uncharged aqueous species [MoO(C6H4O2)(C6H5O2)2], distorted octahedral, singlet, ligand bound by 4 phenolic O and 1 phenolic OH, protonated at coordinated phenolic O and phenolic O; ligand, in any protonation state: catecholate | ωB97M-V/SMD//B3LYP-D4 with no outer waters | net atomic charge of molybdenum from intrinsic atomic orbitals 1.89 e | sum of IAO partial charges over the atoms of the C6H4O2 ligand -0.85 e | mean IAO group charge of a coordinated C6H5O2 unit -0.26 e | O(oxo) IAO charge -0.52 e | q_IAO(most positive H) 0.435 e